HSE06 run on baddeleyite-type hafnium(IV) oxide, Ti_{i}, ground-state structure at each charge state q (remark: not checked against measurements) finished: lowest eigenvalue of the elastic dipole tensor in charge state +4, with the Fermi level at the VBM (positive for lattice expansion) = 5.3 eV, elastic dipole tensor, middle principal component, q = +4, E_F at VBM, positive if the defect expands the lattice = 20.2 eV, P_max(q = +4, E_F = E_VBM), largest eigenvalue of the elastic dipole tensor (positive = expansion) = 29.9 eV
DD-r²SCAN run on wurtzite zinc monoxide, Li_{Zn}–H_{i}, ground-state structure at each charge state q (remark: not checked against measurements) finished: lowest principal elastic dipole moment at charge 0 (positive sign: defect expands the lattice) = 1.5 eV, intermediate eigenvalue of the elastic dipole tensor in charge state 0 (positive for lattice expansion) = 1.5 eV, maximum eigenvalue of the elastic dipole tensor P_ij for q = 0 (positive = expansive) = 2.3 eV
DD-r²SCAN run on HfSiO4 (hafnium(IV) silicate) [I41/amd], Si_{Hf}, ground-state structure at each charge state q (remark: not checked against measurements) finished: lowest principal elastic dipole moment at charge 0 (positive sign: defect expands the lattice) = -20.9 eV, intermediate eigenvalue of the elastic dipole tensor in charge state 0 (positive for lattice expansion) = -18.4 eV, maximum eigenvalue of the elastic dipole tensor P_ij for q = 0 (positive = expansive) = 1.5 eV
PBEsol run on Au (gold) [Fm-3m], Zr_{Au}–V_{Au}, at the lowest point of the migration energy curve (remark: this method missed its lab check) finished: lowest eigenvalue of the elastic dipole tensor (positive for lattice expansion) = -4.2 eV, second-largest principal component of the elastic dipole tensor (positive if the defect expands the lattice) = -4.1 eV, maximum eigenvalue of the elastic dipole tensor P_ij (positive = expansive) = -4.1 eV
r2SCAN run on beta-Si3N4 [P63/m], O on N's site next to a vacancy of N, in its lowest form at each charge (remark: the supercell may bias an open shell's anisotropy; not checked against measurements) finished: lowest eigenvalue of the elastic dipole tensor in charge state -1, with the Fermi level at the VBM (positive for lattice expansion) = -10.5 eV, elastic dipole tensor, middle principal component, q = -1, E_F at VBM, positive if the defect expands the lattice = 1.7 eV, P_max(q = -1, E_F = E_VBM), largest eigenvalue of the elastic dipole tensor (positive = expansion) = 12.0 eV
r2SCAN run on α-aluminum(III) oxide, Ni_{i}, ground-state structure at each charge state q (remark: the supercell may bias an open shell's anisotropy; not checked against measurements) finished: lowest eigenvalue of the elastic dipole tensor in charge state +2, with the Fermi level at the VBM (positive for lattice expansion) = 7.9 eV, elastic dipole tensor, middle principal component, q = +2, E_F at VBM, positive if the defect expands the lattice = 7.9 eV, P_max(q = +2, E_F = E_VBM), largest eigenvalue of the elastic dipole tensor (positive = expansion) = 37.3 eV
r2SCAN run on wurtzite aluminium nitride [P63mc], O_{N}, ground-state structure at each charge state q (remark: not checked against measurements) finished: lowest eigenvalue of the elastic dipole tensor in charge state +1, with the Fermi level at the VBM (positive for lattice expansion) = -4.1 eV, elastic dipole tensor, middle principal component, q = +1, E_F at VBM, positive if the defect expands the lattice = -4.1 eV, P_max(q = +1, E_F = E_VBM), largest eigenvalue of the elastic dipole tensor (positive = expansion) = 4.6 eV
DD-r²SCAN run on B1 magnesium monoxide, Li_{Mg}–V_{Mg}, ground-state structure at each charge state q (remark: the supercell may bias an open shell's anisotropy; not checked against measurements) finished: lowest principal elastic dipole moment at charge 0 (positive sign: defect expands the lattice) = -2.0 eV, intermediate eigenvalue of the elastic dipole tensor in charge state 0 (positive for lattice expansion) = 6.8 eV, maximum eigenvalue of the elastic dipole tensor P_ij for q = 0 (positive = expansive) = 9.3 eV
r2SCAN run on m-zirconium(IV) oxide, Nb_{Zr}, ground-state structure at each charge state q (remark: the supercell may bias an open shell's anisotropy; not checked against measurements) finished: lowest eigenvalue of the elastic dipole tensor in charge state -1, with the Fermi level at the VBM (positive for lattice expansion) = -1.5 eV, elastic dipole tensor, middle principal component, q = -1, E_F at VBM, positive if the defect expands the lattice = -0.5 eV, P_max(q = -1, E_F = E_VBM), largest eigenvalue of the elastic dipole tensor (positive = expansion) = 4.8 eV
DD-r²SCAN run on zinc-blende InP [F-43m], B on In's site next to interstitial H, in its lowest form at each charge finished: lowest eigenvalue of the elastic dipole tensor in charge state +1, with the Fermi level at the VBM (positive for lattice expansion) = -10.6 eV, elastic dipole tensor, middle principal component, q = +1, E_F at VBM, positive if the defect expands the lattice = -10.6 eV, P_max(q = +1, E_F = E_VBM), largest eigenvalue of the elastic dipole tensor (positive = expansion) = 0.2 eV
r2SCAN run on monoclinic gallium sesquioxide, S_{i}, at the lowest point of the migration energy curve (remark: a rival form or path lies close; not checked against measurements) finished: lowest principal elastic dipole moment at charge 0 (positive sign: defect expands the lattice) = 19.1 eV, intermediate eigenvalue of the elastic dipole tensor in charge state 0 (positive for lattice expansion) = 21.4 eV, maximum eigenvalue of the elastic dipole tensor P_ij for q = 0 (positive = expansive) = 29.8 eV
r2SCAN run on hexagonal lanthanum sesquioxide [P-3m1], C_{O}, ground-state structure at each charge state q (remark: not checked against measurements) finished: lowest eigenvalue of the elastic dipole tensor in charge state -2, with the Fermi level at the VBM (positive for lattice expansion) = 7.3 eV, elastic dipole tensor, middle principal component, q = -2, E_F at VBM, positive if the defect expands the lattice = 10.6 eV, P_max(q = -2, E_F = E_VBM), largest eigenvalue of the elastic dipole tensor (positive = expansion) = 10.6 eV
HSE06 run on quartz-type germanium(IV) oxide, V_{Ge}, ground-state structure at each charge state q (remark: depends on the cell's size; not checked against measurements) finished: lowest eigenvalue of the elastic dipole tensor in charge state -2, with the Fermi level at the VBM (positive for lattice expansion) = -23.0 eV, elastic dipole tensor, middle principal component, q = -2, E_F at VBM, positive if the defect expands the lattice = -2.3 eV, P_max(q = -2, E_F = E_VBM), largest eigenvalue of the elastic dipole tensor (positive = expansion) = 2.7 eV
DD-r²SCAN run on ordered Hf0.5Zr0.5O2 [Pc], V_{Hf}–V_{O}, ordered alloy, lowest-energy configuration for each charge state (remark: not checked against measurements) finished: lowest eigenvalue of the elastic dipole tensor in charge state -2, with the Fermi level at the VBM (positive for lattice expansion) = 1.6 eV, elastic dipole tensor, middle principal component, q = -2, E_F at VBM, positive if the defect expands the lattice = 8.1 eV, P_max(q = -2, E_F = E_VBM), largest eigenvalue of the elastic dipole tensor (positive = expansion) = 15.6 eV
r2SCAN run on Nb [Im-3m], interstitial H, in the lowest form on its migration path (remark: the same calculation in PBEsol missed its lab check) finished: lowest eigenvalue of the elastic dipole tensor (positive for lattice expansion) = 3.5 eV, second-largest principal component of the elastic dipole tensor (positive if the defect expands the lattice) = 3.5 eV, maximum eigenvalue of the elastic dipole tensor P_ij (positive = expansive) = 3.6 eV
HSE06 run on 3C-carborundum, W_{i}, at the lowest point of the migration energy curve (remark: not checked against measurements) finished: lowest eigenvalue of the elastic dipole tensor in charge state +1, with the Fermi level at the VBM (positive for lattice expansion) = 21.3 eV, elastic dipole tensor, middle principal component, q = +1, E_F at VBM, positive if the defect expands the lattice = 36.3 eV, P_max(q = +1, E_F = E_VBM), largest eigenvalue of the elastic dipole tensor (positive = expansion) = 36.3 eV
r2SCAN run on sinoite (disilicon dinitride oxide), N_{O}, ground-state structure at each charge state q (remark: the supercell may bias an open shell's anisotropy; not checked against measurements) finished: lowest eigenvalue of the elastic dipole tensor in charge state +1, with the Fermi level at the VBM (positive for lattice expansion) = -0.2 eV, elastic dipole tensor, middle principal component, q = +1, E_F at VBM, positive if the defect expands the lattice = 1.1 eV, P_max(q = +1, E_F = E_VBM), largest eigenvalue of the elastic dipole tensor (positive = expansion) = 2.1 eV
PBEsol run on bixbyite diindium trioxide [Ia-3], Au_{i}, at the lowest point of the migration energy curve (remark: not checked against measurements) finished: lowest eigenvalue of the elastic dipole tensor in charge state +3, with the Fermi level at the VBM (positive for lattice expansion) = 16.1 eV, elastic dipole tensor, middle principal component, q = +3, E_F at VBM, positive if the defect expands the lattice = 22.1 eV, P_max(q = +3, E_F = E_VBM), largest eigenvalue of the elastic dipole tensor (positive = expansion) = 24.6 eV
r2SCAN run on zinc-blende ZnS, V_{S}, ground-state structure at each charge state q (remark: not checked against measurements) finished: lowest eigenvalue of the elastic dipole tensor in charge state -1, with the Fermi level at the VBM (positive for lattice expansion) = -13.8 eV, elastic dipole tensor, middle principal component, q = -1, E_F at VBM, positive if the defect expands the lattice = -13.8 eV, P_max(q = -1, E_F = E_VBM), largest eigenvalue of the elastic dipole tensor (positive = expansion) = -8.8 eV
r2SCAN run on fcc copper, Al_{Cu}–V_{Cu}, at the lowest point of the migration energy curve (remark: a rival form or path lies close; the same calculation in PBEsol missed its lab check) finished: lowest eigenvalue of the elastic dipole tensor (positive for lattice expansion) = -1.9 eV, second-largest principal component of the elastic dipole tensor (positive if the defect expands the lattice) = -1.7 eV, maximum eigenvalue of the elastic dipole tensor P_ij (positive = expansive) = -1.1 eV
RPBE run on hexagonal close-packed titanium, Zn_{Ti} (remark: the same calculation in PBEsol missed its lab check) finished: lowest eigenvalue of the elastic dipole tensor (positive for lattice expansion) = -2.7 eV, second-largest principal component of the elastic dipole tensor (positive if the defect expands the lattice) = -2.7 eV, maximum eigenvalue of the elastic dipole tensor P_ij (positive = expansive) = -1.5 eV
HSE06 run on hexagonal gallium mononitride, Zn_{Ga}, ground-state structure at each charge state q (remark: not checked against measurements) finished: lowest principal elastic dipole moment at charge 0 (positive sign: defect expands the lattice) = -0.3 eV, intermediate eigenvalue of the elastic dipole tensor in charge state 0 (positive for lattice expansion) = 4.2 eV, maximum eigenvalue of the elastic dipole tensor P_ij for q = 0 (positive = expansive) = 4.4 eV
HSE06 run on diamond cubic elemental silicon, C_{i}–O_{i}, ground-state structure at each charge state q finished: lowest principal elastic dipole moment at charge 0 (positive sign: defect expands the lattice) = -1.4 eV, intermediate eigenvalue of the elastic dipole tensor in charge state 0 (positive for lattice expansion) = 6.2 eV, maximum eigenvalue of the elastic dipole tensor P_ij for q = 0 (positive = expansive) = 23.5 eV
HSE06 run on InGaZnO4 (indium gallium zinc oxide) [P2/m], Sn_{Ga}–Zn_{Ga}, cation-ordered phase, lowest-total-energy configuration at each defect charge (remark: the supercell may bias an open shell's anisotropy; not checked against measurements) finished: lowest eigenvalue of the elastic dipole tensor in charge state +1, with the Fermi level at the VBM (positive for lattice expansion) = 11.9 eV, elastic dipole tensor, middle principal component, q = +1, E_F at VBM, positive if the defect expands the lattice = 13.0 eV, P_max(q = +1, E_F = E_VBM), largest eigenvalue of the elastic dipole tensor (positive = expansion) = 16.6 eV